DFT results

1. a Si dangling bond (backed by two Si and one O) near the interface of SiO2 on Si(001), 1.2 Å into the Si from interface 1, total charge +1, reaction: Si-H + H in a bond of the channel → bare Si + H2: HISS + transition-state theory with a kT/h prefactor (remark: one path at one site in one model; the reactants have a lower arrangement; the same calculation in HSE06 missed its lab check) log₁₀ of the forward reaction rate (s⁻¹) including zero-point energy at 125 °C -2.6, log₁₀ of the forward reaction rate (s⁻¹) including zero-point energy at 400 °C 4.0
2. monoclinic Ga2O3, aluminum-magnesium pair (Al_Ga–Mg_Ga), charge state 0, total spin 1/2, Ga sites with CN = 6 (avg. Ga–O 2.00 Å) and CN = 6 (avg. 2.00 Å), point group ≈ C1: r2SCAN on HSE06 geometries N↑ − N↓ summed over all Al atoms -0.01 electrons, N↑ − N↓ summed over all Ga atoms -0.01 electrons, N↑ − N↓ summed over all Mg atoms 0.00 electrons, N↑ − N↓ summed over all O atoms 1.03 electrons
3. α-Al2O3 (space group R-3c), Ga on Al's site next to interstitial Cu, charge +3, spin 1, about C1 symmetry, nucleus: O with 1 Cu at 1.92 Å and 4 Al at 1.92 to 2.12 Å, 1.92 Å from the atom with the most spin: r2SCAN on HSE06 geometries ¹⁷O quadrupole coupling constant -3.43 MHz, integrated spin magnetization in the atom's Voronoi volume 0.160 electrons
4. a single W adatom on monolayer WS2 under 1.5% of biaxial tension: transition-state theory on r2SCAN+rVV10 (remark: this method missed its lab check on barriers; the adatom is metastable, as it's lower once it enters or rearranges the surface) site-to-site jump frequency per path along the easiest direction at 25 °C 980000 s⁻¹, site-to-site jump frequency per path along the easiest direction at 100 °C 2.2e+07 s⁻¹, site-to-site jump frequency per path along the easiest direction at 250 °C 7.8e+08 s⁻¹, site-to-site jump frequency per path along the easiest direction at 400 °C 5.6e+09 s⁻¹